DFT results

compound	symmetry	theory	optical absorption per unit volume of a small spherical particle in water between 400 and 700 nm [μm²/μm³]	optical absorption per unit volume of a small spherical particle in water between 700 and 1350 nm [μm²/μm³]
Sr₃CrV₂O₉	P-3m1	r²SCAN+U	7.6	2.3
Pd₃Te₂Se₂	C2/m	r2SCAN	24	3.2
CaMg₄Sn₂	P4₂/mnm	r2SCAN	12	3.9
Sn₃BiAs₄	Cmmm	r²SCAN+rVV10	5.8	2.7
NiZr₆N₄	Cmcm	r2SCAN	23	4.8
Sc₃PS₂	Immm	r2SCAN	18	23
Cu6AuGe2	Immm	r2SCAN	16	3.9
KNb₄O₅F	P4/mmm	r2SCAN	15	3.5